{"compound": "a-Ga-Zn-O (cation ratio Ga:Zn = 2:1)", "system": "Ga atom (neighbours O at 1.84, 1.84, 1.90 and 2.00 Å; nearest metal Zn at 2.80 Å; 2.71 Å from the defect) at an O vacancy (charge +1; the missing O was bonded to 2 Ga and 1 Zn; nearest metals Ga at 1.9 Å, Zn at 2.2 Å, Ga at 2.7 Å, Ga at 3.1 Å and Ga at 3.3 Å)", "method": "DFT (r2SCAN)", "remark": "a learned potential made the glass; this form is never the stable one in HSE06", "s-channel spin population in the atom's projector augmented-wave sphere [electrons]": 0.002, "p spin population ρ_p inside the atom's PAW sphere [electrons]": -0.001, "d-projected spin population within the atomic PAW sphere [electrons]": 0.000}
{"compound": "non-crystalline In–Ga–Zn oxide with [In]:[Ga]:[Zn] = 3:1:2", "system": "In atom (bonded to 5 O; 3.19 Å from the defect) at interstitial H (charge -1; as H on metal; nearest metals In at 1.9 Å, In at 2.0 Å, Zn at 2.3 Å, Zn at 2.8 Å and In at 3.2 Å)", "method": "DFT (r2SCAN)", "remark": "such values missed their lab check, which had only other elements; a learned potential made the glass; usually not the lowest form at this charge", "quadrupole coupling constant C_Q of ¹¹⁵In [MHz]": -140, "quadrupolar asymmetry parameter η_Q": 0.54}
{"compound": "clean w-ZnO(10-10)", "system": "ligand transfer O* + SOBr2 → O-SOBr* + Br*, which hands Br to a top Zn atom (originally bonded to 3 O), 1.34 nm^2 surface supercell", "method": "HSE06-D3(BJ)//r²SCAN+rVV10", "remark": "not checked against measurements", "minimum ΔE_rxn over the sites sampled (separated reactants → product) [eV]": -3.36}
{"compound": "gaseous FeCp2", "system": "name: bis(cyclopentadienyl)iron", "method": "binary-encounter-Bethe (BEB) theory on G0W0 levels//ωB97X-D3(BJ)", "remark": "not checked against measurements", "Maxwellian-averaged ionization rate coefficient at an electron temperature of 2 eV [m³/s]": 1.6e-15, "Maxwellian-averaged ionization rate coefficient at an electron temperature of 3 eV [m³/s]": 9.4e-15, "Maxwellian-averaged ionization rate coefficient at an electron temperature of 5 eV [m³/s]": 4.8e-14, "Maxwellian-averaged ionization rate coefficient at an electron temperature of 10 eV [m³/s]": 2.2e-13}
{"compound": "bare monoclinic HfO2(001)", "system": "Si atom (bonded to 4 F, and to O of the surface) of intact adsorbed SiF4, coverage 0.95 per nm²", "method": "PBEsol ΔSCF on r²SCAN+rVV10 geometries", "remark": "not checked against measurements; the surface is metastable, as it has a lower form; at best metastable, as a reacted form is lower; a bond of the surface opens", "Si 2p3/2 chemical shift referenced to the silicon atom bonded to 4 F in the free SiF4 molecule [eV]": -1.79}
{"compound": "zero-bias MIM junction of FE ZrO2(111) (Pca2_1) with Ru(0001) on both sides", "system": "6 cation planes thick, hcp Ru strained to fit the film, abrupt single-domain model, polarization counted from cubic fluorite, with 1/2 F added for each outermost cation at its top interface", "method": "RPBE on r²SCAN+rVV10 geometries", "remark": "not checked against measurements", "up-polarity energy with respect to down polarity [J/m2]": -0.01}
{"compound": "bare Pd(111)", "system": "Mo atom (bonded to 6 C, and to Pd of the surface) of intact adsorbed Mo(CO)6, coverage 0.95 per nm²", "method": "r²SCAN+rVV10", "remark": "at best metastable, as a reacted form is lower", "d_min(Mo–C) [Å]": 2.00, "largest bonded Mo–C distance [Å]": 2.38, "interatomic distance of the Mo-Pd bond (adsorbate to substrate) [Å]": 2.83, "height relative to the topmost heavy atom of the surface before adsorption [Å]": 2.4}
{"compound": "N adsorbed on clean W(110), coverage 7.1 nm⁻²", "system": "reaction 1/2 N2(g) → N(surface), 0.85 nm^2 surface supercell", "method": "RPBE//r²SCAN+rVV10", "remark": "r2SCAN+rVV10 missed its lab check", "cumulative average reaction energy up to this coverage, starting from zero [eV]": -1.39, "coverage-averaged reaction energy, 4.7 nm⁻² → this coverage [eV]": -1.07}
{"compound": "Si diffusion along the Σ13 (31-40)[0001] symmetric tilt grain boundary in hcp Ru", "method": "RPBE", "remark": "the same calculation in r2SCAN missed its lab check", "migration barrier of the Si_Ru–V_Ru complex in the [0001] direction [eV]": 1.46, "migration barrier of the Si_Ru–V_Ru complex in the [5-720] direction [eV]": 2.37, "silicon interstitial or interstitialcy migration barrier in the [0001] direction [eV]": 1.54, "silicon interstitial or interstitialcy migration barrier in the [5-720] direction [eV]": 2.00}
{"compound": "monoclinic ZrO2", "space_group": "P21/c", "system": "Ti on Zr's site next to a vacancy of O, charge -1, spin 1/2, on the O site with 3 Zr at a mean 2.09 Å, about C1 symmetry, nucleus: Ti with 6 O at 2.04 to 2.40 Å, part of the defect and with the most spin", "method": "hybrid DFT (HSE06)", "remark": "transition-metal guests' couplings missed their lab check; the orbital term is left out, and may be large", "A_dip(⁴⁷Ti) (A∥ = A_iso + 2A_dip) [MHz]": 15.1}
{"compound": "the aqueous cleavage of the Si-Si bond of SiH(SiH3)(OH)-SiH3 (a cluster model of silicon) by HF with H3O⁺", "system": "3 further explicit waters, etchant at 1 mol/L, its parts already together, associative path", "method": "ωB97M-V/SMD//B3LYP-D4", "remark": "this method missed its lab check; in ωB97M-V/SMD it lies below a neighboring minimum, so is no barrier from that side", "Gibbs energy ΔG of transition state 2 (transfer of hydrogen) relative to the infinitely separated reactants at 25 °C [kJ/mol]": 57.7}
{"compound": "a-In-Ga-O (cation ratio In:Ga = 2:1)", "system": "In atom (bonded to 6 O; 2.76 Å from the defect) at two interstitial H from a split H2 (charge 0; as one H on metal and a hydroxyl; the metals nearest to either H are In at 1.7 Å, Ga at 2.5 Å, In at 2.7 Å, In at 2.8 Å and In at 3.0 Å)", "method": "HSE06 on r²SCAN geometries", "remark": "such values missed their lab check, which had only other elements; a learned potential made the glass", "quadrupole coupling constant C_Q of ¹¹⁵In [MHz]": -271}